Simulation summary

Q: What does r²SCAN+rVV10 and r²SCAN give for Bi2Te3 (R3m) (remark: signs depend on the cell's orientation)?
A: The d15 coefficient is 15.1 pC/N, the d22 coefficient is -2.5 pC/N, the d31 coefficient is -0.2 pC/N and the d33 coefficient is 5.0 pC/N.

Q: What does r²SCAN and r²SCAN+rVV10 give for Hg2GeSe4 (I-4, No. 82)?
A: The highest polar longitudinal optical phonon frequency is 290 cm^-1.

Q: What does r2SCAN meta-GGA give for Na2BeGeO4 (P21/c, No. 14)?
A: The mean atomic volume is 11.4 Å3/atom.

Task: estimate the r²SCAN with spin–orbit coupling result for p-type carriers in Y2AlF9 (P-3m1, No. 164) (remark: The holes are so heavy that they may hop rather than move in bands, which the calculation assumes).
Answer: Seebeck coefficient at 300 K and a carrier concentration of 1e+18 cm⁻³ 814 μV K⁻¹, Seebeck coefficient at 300 K and a carrier concentration of 1e+19 cm⁻³ 616 μV K⁻¹, Seebeck coefficient at 300 K and a carrier concentration of 1e+20 cm⁻³ 417 μV K⁻¹ and Seebeck coefficient at 300 K and a carrier concentration of 1e+21 cm⁻³ 217 μV K⁻¹

Task: estimate the r2SCAN meta-GGA result for CuPtO2 (Pmna, No. 53).
Answer: magnetic moment 0.00 μB per atom

Task: estimate the r²SCAN+U result for CsFeF3 (C2/c, No. 15).
Answer: square root of the a-axis mean-square displacement of Cs at 298 K 0.110 Å, Cs rms displacement from equilibrium along b, ⟨u_b²⟩^(1/2), at 298 K 0.109 Å, r.m.s. amplitude of thermal vibration of Cs along the c-axis at T = 298 K 0.114 Å, square root of the a-axis mean-square displacement of Fe at 298 K 0.090 Å, Fe rms displacement from equilibrium along b, ⟨u_b²⟩^(1/2), at 298 K 0.090 Å and r.m.s. amplitude of thermal vibration of Fe along the c-axis at T = 298 K 0.087 Å

Task: estimate the r²SCAN+U result for ZnMnAsO6 (P-31c, No. 163).
Answer: 1D u_rms(Zn) at 0 K 0.045 Å, 1D u_rms(Mn) at 0 K 0.037 Å, 1D u_rms(As) at 0 K 0.036 Å and 1D u_rms(O) at 0 K 0.053 Å

Q: What does HSE06 hybrid DFT give for NiCoTeO6 (P42nm, No. 102)?
A: The ion-clamped dielectric constant is 10.0, the n is 3.16, the double refraction is 0.018, the normal-incidence reflectance below the band gap is 0.270 and the α_e is 16.2 Å³ per formula unit.

Task: estimate the r²SCAN with spin–orbit coupling result for holes in Ca2P2O7·2H2O (P-1) (remark: The holes are so heavy that they may hop rather than move in bands, which the calculation assumes).
Answer: Seebeck coefficient at 300 K and a carrier concentration of 1e+18 cm⁻³ 753 μV K⁻¹, Seebeck coefficient at 300 K and a carrier concentration of 1e+19 cm⁻³ 554 μV K⁻¹, Seebeck coefficient at 300 K and a carrier concentration of 1e+20 cm⁻³ 356 μV K⁻¹ and Seebeck coefficient at 300 K and a carrier concentration of 1e+21 cm⁻³ 157 μV K⁻¹

Q: What does r²SCAN+rVV10 give for cinnabar mercury(II) telluride?
A: The r.m.s. amplitude of thermal vibration of Hg along the c-axis at T = 298 K is 0.168 Å, the u_rms of Hg perpendicular to c at 298 K is 0.193 Å, the r.m.s. amplitude of thermal vibration of Te along the c-axis at T = 298 K is 0.125 Å and the u_rms of Te perpendicular to c at 298 K is 0.126 Å.

Q: What does r2SCAN meta-GGA give for SmMoO4Cl (C2/m)?
A: The mean atomic volume is 18.1 Å3/atom.

Task: estimate the r²SCAN+U result for Ba2Co(SeO3)2Cl2 (Pnnm, No. 58).
Answer: specific isochoric heat capacity c_v at T = 298 K 0.407 J/(g K)

Task: estimate the r²SCAN+rVV10 result for CuTeSeCl (P21/c, No. 14) (at 300 K).
Answer: median phonon group velocity (heat-carrying modes, minimum-κ direction) 1.0 km/s and median τ_ph (heat carriers, lowest-κ direction) 28 ps

Q: What does r2SCAN meta-GGA give for CsZnBP2O8 (P-1)?
A: The closest B–O contact distance is 1.46 Å, the closest P–O contact distance is 1.51 Å, the closest Zn–O contact distance is 1.92 Å and the closest Cs–O contact distance is 3.13 Å.

Task: estimate the r²SCAN with spin–orbit coupling result for electron transport in Pd3P2Se6S2 (P-3m1, No. 164).
Answer: largest ratio of power factor to scattering time at 300 K with a thermopower of at least 100 μV/K in magnitude 9.3 ×10¹⁰ W/(m K² s)

Task: estimate the r²SCAN with spin–orbit coupling result for electrons in WGe2 (I4/mmm) (remark: The undoped crystal's own electrons and holes change the coefficient by 10 μV/K or more up to 10²¹ per cm³ at 300 K, up to 10²¹ at 600 K and up to 10²¹ at 900 K, and the second set's often at heavier doping and lower temperature too. Those values hang on the overlap, and on giving electrons and holes the same relaxation time. HSE06 gives these bands no gap).
Answer: Seebeck coefficient at 600 K and a carrier concentration of 1e+18 cm⁻³ -13 μV K⁻¹, Seebeck coefficient at 600 K and a carrier concentration of 1e+19 cm⁻³ -13 μV K⁻¹, Seebeck coefficient at 600 K and a carrier concentration of 1e+20 cm⁻³ -15 μV K⁻¹ and Seebeck coefficient at 600 K and a carrier concentration of 1e+21 cm⁻³ -31 μV K⁻¹